Crystal	Symmetry	System	Functional	Remark	Result
Li2BaPt	#59	-	DFT-r2SCAN	-	volume 23 Å³ per atom
Zn2PbSiAs4	#82	temperature: 900, bands: hse06, doping: 19	Boltzmann transport in two models of scattering (r2SCAN's bands fitted to HSE06's, with spin-orbit coupling)	-	two-signed Seebeck coefficient at 900 K -166 μV/K
chalcopyrite lithium gallium ditelluride	-	-	HSE06+D3	-	static permittivity 9
Cu2MgGeTe4	#121	temperature: 600, carriers: holes, doping: 19	strained cells' stresses (r2SCAN+rVV10)	-	longitudinal modulus, as AMSET was given it 81 GPa
BaMg2S3	#63	-	r2SCAN+rVV10	-	density 3.43 g/cm³; energy above competing phases 72 meV/atom; cohesive energy 4.39 eV/atom
Sc6Ni2In(110) surface	#71	treated as non-magnetic	DFT-r2SCAN	-	surface energy 1.4 J/m²
Mg2VN3(100) surface	#36	-	DFT-r2SCAN	-	ionization potential 4.4 eV
orthorhombic zinc germanium dinitride	-	wavelength: 355, thickness: 2000, diameter: 50, bias: 3, gap: HSE06, bands: semilocal, electron mobility: 390	a photodiode's simulation (drift-diffusion from r2SCAN and HSE06, with an input set by hand)	with an input set by hand	photodiode bandwidth 15.05 GHz; quantum efficiency at 355 nm 100 %; bandwidth-efficiency product 15.04 GHz; saturation current density 1019.5 A/cm²
CoAs2O6	#162	temperature: 300	Boltzmann equation in the hybrid HSE06	-	mean width of the phonons, as a share of their frequency, at 300 K by the Boltzmann equation in HSE06 0.93 %; share of the lattice thermal conductivity that is tunnelling between modes at 300 K by the Boltzmann equation in HSE06 1.30 %
fingerite (Cu11V6O26)	-	-	r2SCAN+U, with PBEsol+U's ε∞	-	static permittivity 13
Ti3GaC4	#221	-	r2SCAN, for the best-conducting or the mean polarisation	above a zero of ε1 at 1.47 eV that is too damped to count	energy of the lowest plasmon for the best-conducting or the mean polarisation 11.58 eV
Mg2GeSiN4	#7	-	DFT-r2SCAN	-	volume 11 Å³ per atom
chalcopyrite copper aluminium ditelluride	-	-	DFT-r2SCAN	-	volume 27 Å³ per atom
cubic Rb2GeF6	Fm-3m	-	a calculation of effective masses (r2SCAN on HSE06's structure, without spin-orbit coupling)	-	distance from the electrons' edge to the other spin's 0.00 eV; electrons' distance to the next band at their edge 3.45 eV; holes' least distance to the next band, among the states near their edge 0.00 eV; hole mass in the lightest direction 19.78 mₑ; hole mass in the heaviest direction 19.78 mₑ; distance from the holes' edge to the other spin's 0.00 eV
Ca6SeS5	C2/m	-	DFT-HSE06	-	calculated band gap 3.3 eV
Sc2CoSi2	#12	-	DFT-r2SCAN	-	density 4.24 g/cm³; energy above competing phases 2 meV/atom; cohesive energy 5.24 eV/atom; states at Fermi level 0.45 per eV per atom
CdZn2O3	Cc	-	r2SCAN+rVV10	-	bulk modulus 137 GPa
Al5Sb3Te3	#25	-	DFT-r2SCAN	-	density 4.29 g/cm³; energy above competing phases 11 meV/atom; cohesive energy 3.34 eV/atom
VS3(102) surface	#11	-	r2SCAN+rVV10	may be polar	surface energy 0.4 J/m²
yttrium disulfide (YS2)	#14	-	DFT-r2SCAN	-	shear modulus 48 GPa; Young's modulus 120 GPa
Fe3Al2Si3(10-2) surface	#2	treated as non-magnetic	DFT-r2SCAN	-	surface energy 2.1 J/m²
Pr4O4(PO4)Cl	Pmn21	-	DFT-HSE06	4f levels left out	calculated band gap 6.1 eV
CuIn2AsTe2	#9	-	DFT-HSE06	-	energy of formation -0.4 eV per atom
Ag2Ga2SeS3	#5	carriers: holes, per-atom: 0.1	DFT-PBEsol	-	superconducting temperature with 0.1 holes per atom 0.2 K; superconducting temperature by anisotropic theory with 0.1 holes per atom 0.3 K; electron-phonon coupling λ with 0.1 holes per atom 0.36; logarithmic mean energy of the phonons that couple with 0.1 holes per atom 11.2 meV
ScPt2Si	#62	-	DFT-r2SCAN	-	energy of formation -1.2 eV per atom
Sc3Sb2S	#164	-	r2SCAN+rVV10	-	energy of formation -1.4 eV per atom
NiPtF6	#148	-	Meep, on r2SCAN with the gap of HSE06	-	wire-grid extinction ratio at 248 nm 11.0 dB; wire-grid transmittance at 248 nm 65 %
Zr2N	#136	-	DFT-r2SCAN	-	resistivity at 300 K of a square wire 8 nm wide in r2SCAN, with any correction for spin-orbit coupling 22.3 μΩ cm; Drude lifetime of the electrons at 300 K 11.33 fs; phonon-limited resistivity at 77 K by Ziman's formula in r2SCAN, with any correction for spin-orbit coupling 2.68 μΩ cm; plasma energy in r2SCAN 3.98 eV; rise of the phonon-limited resistivity with temperature at 300 K in r2SCAN, with any correction for spin-orbit coupling 0.420 % per K; ratio of the highest to the lowest resistivity by direction in r2SCAN, with any correction for spin-orbit coupling 2.81
yttrium ruthenate pyrochlore	-	-	DFT-r2SCAN	the magnetic order is undecided	net moment 0.0 μB per atom
yttrium monoaluminate (YAlO3)	#62	-	DFT-r2SCAN	-	lattice thermal conductivity in r2SCAN at 300 K in the best direction 12.29 W/(m K)
LiAlSi	#216	-	DFT-r2SCAN	-	density 1.99 g/cm³; energy above competing phases -102 meV/atom; cohesive energy 3.53 eV/atom
In3GaSb4	#215	-	r2SCAN+rVV10	-	energy of formation -0.2 eV per atom